{"compound": "triclinic Li6Mg2Ta5Sb5O30", "space_group": "P1", "method": "r2SCAN, at 0 K, by one route", "Ps [μC/cm2]": 34.5}
{"compound": "rhombohedral bismuth ferrite", "space_group": "R3c", "observed": "spontaneous polarisation = 100 μC/cm²", "method": "r2SCAN+U, at 0 K, by one route", "Ps [μC/cm2]": 103.8}
{"compound": "monoclinic Bi2Ge4Se7", "space_group": "Cm", "method": "r2SCAN+D4, at 0 K, by one route", "Ps [μC/cm2]": 44.4}
{"compound": "monoclinic Bi2FeInO6", "space_group": "Pc", "method": "r2SCAN+U, at 0 K, by one route", "Ps [μC/cm2]": 73.2}
{"compound": "triclinic NbSI2", "space_group": "P1", "method": "r2SCAN+rVV10, at 0 K, by one route", "Ps [μC/cm2]": 38.8}
{"compound": "epsilon-molybdenum trioxide", "method": "r2SCAN+U, at 0 K, by one route", "Ps [μC/cm2]": 0}
{"compound": "orthorhombic RbLi2I2Br", "space_group": "Pnma", "method": "r2SCAN+rVV10, at 0 K, by one route", "Ps [μC/cm2]": 0}